Simulation summary

With PBEsol, we obtain for CaHfO2F2 [#160] a calculated band gap of 4.55 eV.
With PBEsol, we obtain for the (001) surface of MoAlB MAB phase [Cmcm] (7.7 Å film) a density of states within about 0.2 eV of the Fermi level of 0.501 states/eV per atom.
Calculations on a nanosheet of Bi3SbS2TeSe3 [#8] (number of layers: 1) with HSE06@PBE yield a calculated smallest direct gap of 1.587 eV.
With PBEsol, we obtain for the FeNiB2 (100) surface [#31] (film 9.2 angstroms in thickness) (remark: doubtful) a surface energy of 3.38 J/m².
Calculations on a Sn-on-Al substitution (site 3 of 3) in GaAl3B2N6 [#8] (1 out of 9) with PBEsol yield a net spin moment of the cell of 0.998 μB and a largest spin moment on one atom of 0.196 μB.
With SevenNet-l3i5 (machine-learned potential), we obtain for a Zn-on-Al substitution in GaAlInP3 [#156] (1 out of 4) a substitution energy of 0.88 eV.
Calculations on HfGeO4 [#216] with r²SCAN0 yield a calculated band gap of 7.29 eV.
With PBE+D4, we obtain for an Al-on-Si substitution in FeB-type LaSi (1 out of 16) (remark: doubtful: it includes the strain energy of another functional's geometry) a substitution energy of 0.71 eV.
Calculations on the hexagonal VSi2 (0001) surface (film 6.4 angstroms in thickness) with LDA yield a net moment of 0.10 μB per atom.
Calculations on the TaVNbWO8 (010) surface [#44] (film 10.2 angstroms in thickness) with r²SCAN (remark: doubtful: the cell isn't fully relaxed) yield a work function of 3.89 eV.
Calculations on the (100) surface of TaNbAsP [Imm2] (8.4 Å film) with PBE yield a density of states within about 0.2 eV of the Fermi level of 0.600 states/eV per atom.
Calculations on a Co-on-Pd substitution in LiPdGa2 [#225] (1 out of 8) with PBEsol yield a density of states within about 0.4 eV of the Fermi level of 0.269 states/eV per atom.